Relaxed structures from a DFT study of interstitial Zn at the Frank partial of vacancy type in Si (Fd-3m)

They can include metastable forms and reference structures, such as a clean host or a free molecule. Learned potentials proposed many of the starting structures, and made any amorphous part.

The defect in the dipole's cell (Si616Zn, charge +1, net moment 1 μB), relaxed in r2SCAN:
617
Lattice="21.269 -20.057 -2.2998 19.0102 20.057 1.6686 0 0 15.3992" pbc="T T T"
Si 33.997 -6.047 -0.564
Si 33.983 -3.642 -0.573
Si 29.535 -3.135 -0.579
Si 36.226 -2.79 -0.591
Si 36.226 -0.393 -0.599
Si 31.836 -7.087 -0.549
Si 22.978 -13.402 -0.352
Si 23.005 -11.052 -0.359
Si 29.703 -10.639 -0.448
Si 25.236 -10.193 -0.391
Si 25.263 -7.836 -0.395
Si 20.72 -7.306 -0.356
Si 27.456 -6.846 -0.437
Si 20.706 -4.998 -0.357
Si 27.479 -4.469 -0.426
Si 22.908 -4.24 -0.372
Si 18.613 -1.135 -0.372
Si 18.411 -17.277 -0.318
Si 20.688 -16.531 -0.33
Si 20.72 -14.182 -0.328
Si 16.18 -13.295 -0.289
Si 16.189 -10.937 -0.284
Si 18.469 -10.335 -0.321
Si 18.482 -8.018 -0.333
Si 14.009 -6.864 -0.287
Si 14.029 -4.531 -0.325
Si 16.336 -4.162 -0.341
Si 22.846 -1.955 -0.273
Si 11.75 -9.687 -0.184
Si 11.718 -7.303 -0.154
Si 24.985 -1.146 -0.21
Si 24.749 1.123 -0.215
Si 26.957 1.563 -0.204
Si 7.34 -6.042 -0.074
Si 7.374 -3.629 -0.033
Si 9.646 -2.881 -0.039
Si 0.541 0.386 0.039
Si 2.792 -0.387 0.057
Si 7.3 0.43 0.141
Si 9.538 -0.353 0.252
Si 30.548 0.607 1.118
Si 30.676 -3.951 1.321
Si 13.19 -1.362 1.277
Si 32.776 -0.399 1.293
Si 39.665 -0.385 1.323
Si 37.414 0.394 1.307
Si 30.688 -6.379 1.376
Si 32.821 -2.859 1.356
Si 15.47 -1.137 1.431
Si 30.608 3.073 1.353
Si 32.889 3.725 1.383
Si 32.917 6.131 1.423
Si 26.352 -13.29 1.543
Si 26.373 -10.92 1.529
Si 28.562 -9.94 1.48
Si 28.584 -7.564 1.473
Si 24.082 -7.213 1.54
Si 24.049 -4.896 1.548
Si 26.247 -4.054 1.529
Si 15.447 1.127 1.528
Si 28.545 7.395 1.499
Si 28.51 9.776 1.53
Si 21.837 -17.297 1.591
Si 24.099 -16.506 1.58
Si 17.298 -14.117 1.629
Si 24.119 -14.147 1.57
Si 19.575 -13.432 1.602
Si 19.597 -11.095 1.599
Si 21.849 -10.348 1.571
Si 21.858 -8.02 1.566
Si 15.1 -7.727 1.634
Si 17.391 -7.231 1.597
Si 17.414 -4.934 1.584
Si 19.635 -4.224 1.577
Si 12.957 -3.645 1.6
Si 19.634 -1.919 1.556
Si 21.784 -1.152 1.61
Si 17.557 1.947 1.602
Si 26.259 6.937 1.622
Si 24.064 10.993 1.623
Si 24.075 13.352 1.634
Si 12.831 -10.603 1.727
Si 15.106 -10.069 1.65
Zn 27.594 0.389 1.67
Si 21.759 1.149 1.685
Si 17.361 4.225 1.679
Si 23.961 4.189 1.651
Si 12.77 4.41 1.742
Si 26.256 4.604 1.653
Si 19.561 5.002 1.667
Si 19.542 7.31 1.678
Si 14.98 7.801 1.719
Si 21.779 8.039 1.655
Si 15.004 10.162 1.725
Si 21.786 10.359 1.655
Si 17.232 11.039 1.694
Si 17.253 13.392 1.697
Si 19.51 14.183 1.674
Si 19.533 16.533 1.684
Si 21.808 17.289 1.674
Si 8.399 -6.977 1.835
Si 10.645 -6.352 1.797
Si 10.651 -3.937 1.844
Si 26.198 -1.762 1.763
Si 23.918 1.912 1.754
Si 12.792 6.787 1.76
Si 10.548 10.567 1.773
Si 3.952 -3.55 1.922
Si 6.226 -2.802 1.909
Si 10.687 3.133 1.939
Si 6.216 3.641 1.943
Si 6.226 6.03 1.915
Si 8.409 7.02 1.879
Si 6.177 -0.392 2.04
Si 3.936 0.398 1.992
Si 3.977 2.788 1.955
Si 10.562 0.671 2.234
Si 12.611 -0.115 3.144
Si 36.236 -2.788 3.247
Si 36.262 -0.392 3.212
Si 29.496 0.264 3.236
Si 34.021 0.429 3.175
Si 31.833 -7.075 3.311
Si 34.001 -6.049 3.279
Si 29.396 -3.615 3.27
Si 33.998 -3.646 3.261
Si 28.187 -1.641 3.259
Si 33.997 2.851 3.298
Si 36.275 3.575 3.282
Si 29.698 -10.628 3.412
Si 27.387 -7.054 3.43
Si 27.357 -4.76 3.446
Si 16.473 -1.895 3.375
Si 14.234 1.583 3.446
Si 29.651 4.066 3.374
Si 29.631 6.468 3.407
Si 31.875 7.073 3.369
Si 18.41 -17.282 3.531
Si 20.684 -16.54 3.519
Si 20.71 -14.194 3.523
Si 22.965 -13.426 3.501
Si 22.98 -11.086 3.495
Si 18.475 -10.33 3.532
Si 25.205 -10.259 3.466
Si 18.489 -8.012 3.52
Si 25.198 -7.93 3.466
Si 20.728 -7.298 3.499
Si 20.724 -4.989 3.5
Si 14.03 -4.532 3.526
Si 16.338 -4.162 3.508
Si 22.927 -4.222 3.493
Si 22.793 -1.931 3.534
Si 18.621 -1.136 3.473
Si 18.575 1.163 3.527
Si 25.167 7.798 3.55
Si 25.159 10.139 3.54
Si 27.432 10.696 3.473
Si 16.191 -13.289 3.566
Si 16.195 -10.932 3.569
Si 14.011 -6.864 3.565
Si 24.93 -1.151 3.588
Si 25.128 1.107 3.582
Si 20.723 1.931 3.585
Si 27.35 3.774 3.609
Si 13.973 3.864 3.642
Si 20.664 4.239 3.584
Si 16.162 4.817 3.614
Si 22.881 4.961 3.575
Si 16.15 7.144 3.635
Si 22.885 7.262 3.575
Si 18.376 7.993 3.607
Si 18.386 10.326 3.613
Si 20.639 11.098 3.586
Si 20.66 13.437 3.593
Si 16.105 14.134 3.625
Si 22.936 14.146 3.568
Si 16.116 16.498 3.623
Si 18.378 17.295 3.612
Si 11.752 -9.685 3.671
Si 11.72 -7.301 3.698
Si 11.654 7.477 3.697
Si 11.685 9.867 3.696
Si 13.859 10.881 3.656
Si 13.877 13.261 3.652
Si 7.34 -6.042 3.776
Si 7.374 -3.628 3.817
Si 9.646 -2.88 3.811
Si 9.549 6.303 3.808
Si 2.793 -0.386 3.906
Si 0.542 0.385 3.885
Si 7.354 2.863 3.872
Si 9.54 3.875 3.858
Si 7.298 0.432 3.991
Si 27.462 1.472 3.979
Si 9.537 -0.351 4.101
Si 13.189 -1.362 5.125
Si 32.971 -0.407 5.104
Si 37.415 0.392 5.15
Si 30.679 -3.961 5.215
Si 32.841 -2.863 5.171
Si 39.666 -0.384 5.168
Si 30.831 0.58 5.171
Si 30.696 -6.382 5.253
Si 15.469 -1.136 5.277
Si 30.652 3.061 5.316
Si 32.917 3.731 5.256
Si 32.931 6.135 5.28
Si 21.838 -17.297 5.442
Si 24.099 -16.507 5.433
Si 24.12 -14.148 5.424
Si 26.353 -13.291 5.401
Si 26.375 -10.921 5.39
Si 21.855 -10.336 5.426
Si 28.566 -9.943 5.359
Si 21.869 -8.003 5.423
Si 28.591 -7.567 5.356
Si 17.389 -7.233 5.448
Si 24.094 -7.179 5.399
Si 17.414 -4.935 5.434
Si 24.09 -4.849 5.417
Si 19.635 -4.224 5.427
Si 26.285 -3.948 5.384
Si 12.957 -3.644 5.449
Si 19.642 -1.917 5.405
Si 15.446 1.128 5.373
Si 17.558 1.947 5.441
Si 28.55 7.399 5.357
Si 28.513 9.779 5.383
Si 17.305 -14.116 5.484
Si 19.581 -13.427 5.455
Si 19.603 -11.089 5.453
Si 15.102 -10.075 5.502
Si 15.098 -7.732 5.485
Si 26.183 -1.622 5.473
Si 21.795 -1.155 5.461
Si 21.835 1.147 5.465
Si 24.025 1.885 5.5
Si 17.362 4.225 5.525
Si 23.971 4.17 5.486
Si 26.253 4.626 5.52
Si 19.563 5.003 5.511
Si 26.263 6.954 5.475
Si 19.541 7.31 5.525
Si 21.778 8.039 5.502
Si 21.786 10.359 5.504
Si 17.231 11.039 5.543
Si 24.064 10.994 5.472
Si 17.254 13.392 5.545
Si 24.075 13.353 5.484
Si 19.51 14.184 5.522
Si 19.533 16.534 5.532
Si 21.808 17.29 5.522
Si 12.827 -10.615 5.578
Si 10.644 -6.351 5.648
Si 12.769 4.41 5.592
Si 12.791 6.787 5.609
Si 14.979 7.801 5.567
Si 15.004 10.162 5.573
Si 10.544 10.576 5.628
Si 8.398 -6.977 5.685
Si 10.651 -3.936 5.694
Si 8.406 7.028 5.736
Si 3.951 -3.548 5.771
Si 6.225 -2.8 5.759
Si 3.936 0.399 5.843
Si 3.976 2.789 5.806
Si 10.687 3.132 5.789
Si 6.215 3.643 5.795
Si 6.224 6.033 5.769
Si 6.177 -0.391 5.891
Si 27.713 0.132 5.961
Si 10.561 0.67 6.085
Si 29.731 -0.656 6.875
Si 12.612 -0.117 6.993
Si 34.005 -6.055 7.127
Si 33.995 -3.653 7.1
Si 29.567 -3.158 7.119
Si 36.239 -2.793 7.093
Si 36.303 -0.397 7.078
Si 34.081 0.418 7.051
Si 36.292 3.576 7.138
Si 31.842 -7.091 7.173
Si 16.472 -1.895 7.221
Si 34.025 2.839 7.158
Si 31.863 7.057 7.223
Si 23.008 -11.048 7.346
Si 29.705 -10.642 7.274
Si 25.238 -10.187 7.316
Si 25.267 -7.829 7.316
Si 27.458 -6.833 7.278
Si 27.49 -4.45 7.295
Si 22.911 -4.235 7.346
Si 18.619 -1.136 7.316
Si 18.609 1.164 7.344
Si 14.231 1.583 7.289
Si 29.616 4.053 7.253
Si 29.612 6.456 7.27
Si 27.43 10.696 7.324
Si 18.423 -17.277 7.387
Si 20.695 -16.53 7.373
Si 20.724 -14.18 7.375
Si 22.98 -13.399 7.352
Si 16.172 -13.312 7.415
Si 16.183 -10.95 7.419
Si 18.465 -10.341 7.382
Si 18.479 -8.023 7.371
Si 20.718 -7.307 7.351
Si 14.008 -6.865 7.415
Si 20.711 -5 7.352
Si 14.029 -4.532 7.376
Si 16.337 -4.162 7.357
Si 22.802 -1.95 7.386
Si 24.927 -1.149 7.427
Si 20.768 1.929 7.383
Si 27.318 3.711 7.437
Si 20.662 4.235 7.426
Si 22.879 4.947 7.412
Si 22.887 7.251 7.414
Si 25.165 7.802 7.4
Si 25.156 10.143 7.391
Si 20.638 11.098 7.434
Si 20.659 13.437 7.442
Si 22.934 14.149 7.415
Si 11.747 -9.691 7.519
Si 11.717 -7.305 7.547
Si 24.875 1.125 7.522
Si 13.974 3.864 7.49
Si 16.163 4.816 7.46
Si 16.15 7.143 7.483
Si 11.654 7.477 7.548
Si 18.375 7.992 7.454
Si 11.686 9.867 7.547
Si 18.385 10.326 7.461
Si 13.86 10.88 7.505
Si 13.879 13.26 7.498
Si 16.106 14.134 7.473
Si 16.118 16.499 7.469
Si 18.379 17.295 7.46
Si 7.338 -6.038 7.625
Si 7.372 -3.626 7.666
Si 9.645 -2.879 7.66
Si 0.54 0.384 7.736
Si 7.354 2.863 7.723
Si 9.54 3.875 7.708
Si 9.55 6.303 7.66
Si 2.791 -0.386 7.756
Si 7.297 0.431 7.843
Si 27.134 1.417 7.789
Si 9.538 -0.35 7.953
Si 32.95 -0.42 8.941
Si 30.724 0.378 8.851
Si 30.714 -3.901 9.048
Si 32.884 -2.864 9.035
Si 13.199 -1.36 8.976
Si 39.678 -0.386 9.028
Si 37.435 0.394 9.015
Si 30.697 -6.338 9.089
Si 15.481 -1.137 9.13
Si 30.61 2.932 9.108
Si 32.877 3.674 9.095
Si 32.908 6.094 9.128
Si 26.355 -13.278 9.248
Si 26.381 -10.903 9.235
Si 28.563 -9.909 9.195
Si 28.598 -7.52 9.189
Si 24.107 -7.157 9.245
Si 26.297 -3.88 9.237
Si 15.458 1.127 9.205
Si 28.537 7.394 9.21
Si 28.506 9.775 9.234
Si 21.841 -17.295 9.295
Si 24.101 -16.502 9.283
Si 17.302 -14.12 9.331
Si 24.124 -14.14 9.273
Si 19.579 -13.426 9.303
Si 19.605 -11.087 9.301
Si 21.86 -10.326 9.274
Si 21.879 -7.994 9.269
Si 15.092 -7.739 9.334
Si 17.382 -7.238 9.298
Si 17.406 -4.941 9.284
Si 24.109 -4.829 9.257
Si 19.625 -4.23 9.277
Si 12.957 -3.642 9.298
Si 19.629 -1.924 9.251
Si 21.776 -1.157 9.303
Si 17.571 1.945 9.264
Si 23.945 4.18 9.344
Si 26.239 4.599 9.346
Si 26.251 6.934 9.316
Si 21.778 8.033 9.344
Si 21.785 10.355 9.35
Si 24.058 11.003 9.318
Si 24.071 13.359 9.332
Si 12.82 -10.626 9.425
Si 15.094 -10.083 9.35
Si 26.086 -1.585 9.389
Si 21.708 1.143 9.351
Si 23.848 1.903 9.418
Si 17.362 4.221 9.371
Si 12.771 4.41 9.442
Si 19.561 4.999 9.356
Si 19.541 7.307 9.37
Si 14.981 7.801 9.418
Si 15.004 10.162 9.423
Si 17.232 11.039 9.392
Si 17.253 13.392 9.394
Si 19.509 14.184 9.372
Si 19.533 16.534 9.382
Si 21.808 17.289 9.372
Si 8.396 -6.973 9.533
Si 10.644 -6.35 9.496
Si 10.651 -3.935 9.542
Si 12.792 6.788 9.46
Si 10.55 10.565 9.486
Si 3.949 -3.549 9.623
Si 6.223 -2.801 9.61
Si 10.689 3.133 9.638
Si 6.215 3.64 9.647
Si 6.226 6.029 9.623
Si 8.409 7.019 9.592
Si 6.173 -0.392 9.742
Si 27.691 0.126 9.728
Si 3.929 0.397 9.697
Si 3.975 2.787 9.658
Si 10.568 0.671 9.935
Si 29.7 -0.671 10.705
Si 12.624 -0.109 10.841
Si 36.286 -0.394 10.927
Si 34.055 0.412 10.894
Si 31.836 -7.061 11.015
Si 34.009 -6.05 10.981
Si 34.014 -3.652 10.965
Si 29.566 -3.148 10.961
Si 36.248 -2.79 10.951
Si 34.012 2.829 11.002
Si 36.282 3.572 10.985
Si 29.702 -10.623 11.111
Si 27.462 -6.823 11.121
Si 27.497 -4.444 11.133
Si 16.483 -1.898 11.078
Si 14.257 1.584 11.136
Si 29.607 4.003 11.058
Si 29.609 6.424 11.102
Si 31.853 7.043 11.066
Si 18.413 -17.278 11.236
Si 20.69 -16.53 11.221
Si 20.722 -14.18 11.223
Si 22.979 -13.397 11.2
Si 23.01 -11.046 11.193
Si 18.465 -10.341 11.23
Si 25.24 -10.182 11.163
Si 18.48 -8.022 11.219
Si 25.273 -7.823 11.16
Si 20.72 -7.306 11.196
Si 20.715 -5 11.197
Si 14.025 -4.533 11.224
Si 16.331 -4.164 11.206
Si 22.916 -4.229 11.186
Si 22.755 -1.948 11.245
Si 18.635 -1.14 11.181
Si 18.535 1.159 11.21
Si 25.151 7.813 11.23
Si 25.15 10.151 11.231
Si 27.425 10.703 11.17
Si 16.169 -13.312 11.262
Si 16.182 -10.95 11.266
Si 14.006 -6.866 11.263
Si 24.858 -1.123 11.298
Si 20.669 1.931 11.256
Si 27.304 3.706 11.267
Si 13.979 3.862 11.339
Si 20.648 4.238 11.281
Si 16.166 4.814 11.31
Si 22.863 4.955 11.271
Si 16.153 7.142 11.332
Si 22.875 7.258 11.269
Si 18.379 7.99 11.304
Si 18.386 10.324 11.311
Si 20.639 11.095 11.283
Si 20.658 13.436 11.292
Si 16.107 14.132 11.325
Si 22.934 14.147 11.268
Si 16.117 16.496 11.32
Si 18.379 17.295 11.31
Si 11.745 -9.69 11.364
Si 11.716 -7.305 11.395
Si 24.826 1.143 11.373
Si 11.657 7.474 11.402
Si 11.69 9.864 11.404
Si 13.862 10.88 11.356
Si 13.88 13.26 11.35
Si 7.338 -6.04 11.476
Si 7.373 -3.628 11.517
Si 9.646 -2.881 11.51
Si 27.096 1.411 11.549
Si 9.554 6.296 11.513
Si 2.787 -0.386 11.614
Si 0.534 0.386 11.599
Si 7.356 2.861 11.574
Si 9.542 3.871 11.56
Si 7.299 0.429 11.691
Si 9.54 -0.353 11.8
Si 30.695 0.385 12.69
Si 13.194 -1.358 12.822
Si 32.922 -0.416 12.791
Si 30.69 -6.33 12.941
Si 30.694 -3.886 12.903
Si 32.871 -2.859 12.887
Si 39.651 -0.384 12.887
Si 37.392 0.393 12.88
Si 30.598 2.939 12.942
Si 32.868 3.675 12.938
Si 28.563 -9.913 13.039
Si 28.598 -7.526 13.03
Si 15.474 -1.135 12.977
Si 32.904 6.095 12.974
Si 28.531 7.4 13.036
Si 21.839 -17.295 13.142
Si 24.101 -16.502 13.131
Si 24.124 -14.141 13.12
Si 26.354 -13.279 13.094
Si 19.604 -11.087 13.149
Si 26.38 -10.906 13.08
Si 21.859 -10.328 13.121
Si 21.878 -7.995 13.115
Si 17.384 -7.236 13.145
Si 24.106 -7.158 13.088
Si 17.404 -4.939 13.131
Si 24.108 -4.83 13.099
Si 19.622 -4.23 13.122
Si 26.297 -3.882 13.072
Si 12.957 -3.642 13.148
Si 19.647 -1.926 13.126
Si 15.451 1.129 13.078
Si 26.238 6.967 13.143
Si 28.504 9.779 13.073
Si 17.298 -14.119 13.179
Si 19.577 -13.426 13.151
Si 15.098 -10.076 13.197
Si 15.094 -7.734 13.182
Si 26.092 -1.582 13.212
Si 21.802 -1.161 13.194
Si 21.654 1.137 13.192
Si 17.562 1.946 13.151
Si 23.779 1.903 13.25
Si 17.36 4.223 13.227
Si 23.936 4.181 13.2
Si 26.219 4.647 13.154
Si 19.559 5.001 13.215
Si 19.541 7.309 13.226
Si 21.777 8.037 13.202
Si 21.785 10.358 13.203
Si 17.233 11.038 13.244
Si 24.062 10.993 13.172
Si 17.253 13.392 13.247
Si 24.073 13.353 13.184
Si 19.509 14.183 13.224
Si 19.528 16.533 13.235
Si 21.804 17.289 13.225
Si 12.824 -10.615 13.271
Si 10.644 -6.351 13.345
Si 12.774 4.404 13.291
Si 12.797 6.781 13.309
Si 14.983 7.8 13.268
Si 15.006 10.162 13.275
Si 10.547 10.585 13.331
Si 8.398 -6.978 13.384
Si 10.651 -3.936 13.393
Si 8.409 7.031 13.434
Si 3.951 -3.551 13.472
Si 6.224 -2.802 13.459
Si 27.661 0.164 13.5
Si 3.937 0.399 13.545
Si 3.978 2.79 13.507
Si 10.692 3.126 13.488
Si 6.217 3.644 13.494
Si 6.228 6.035 13.468
Si 6.178 -0.393 13.591
Si 10.564 0.666 13.784
Si 29.633 -0.623 14.558
Si 12.615 -0.118 14.694
Si 33.964 0.412 14.781
Si 36.275 3.572 14.832
Si 16.467 -1.895 14.925
Si 33.999 2.836 14.852
Si 29.594 4.068 14.868
Si 29.605 6.466 14.934
Si 31.857 7.059 14.909
Si 14.236 1.582 14.997
Si 27.429 10.695 15.021
Si 18.573 1.165 15.085
Si 20.722 1.932 15.148
Si 27.288 3.815 15.071
Si 20.656 4.239 15.137
Si 22.871 4.961 15.129
Si 22.882 7.262 15.125
Si 25.164 7.795 15.096
Si 25.157 10.137 15.09
Si 20.639 11.096 15.135
Si 20.659 13.436 15.143
Si 22.935 14.145 15.118
Si 13.975 3.862 15.193
Si 16.163 4.815 15.164
Si 16.152 7.143 15.185
Si 11.657 7.473 15.244
Si 18.377 7.991 15.158
Si 11.69 9.863 15.242
Si 18.387 10.325 15.163
Si 13.861 10.882 15.207
Si 13.877 13.263 15.205
Si 16.105 14.135 15.178
Si 16.113 16.5 15.18
Si 18.375 17.295 15.167
Si 7.356 2.861 15.421
Si 9.543 3.872 15.404
Si 9.554 6.298 15.354
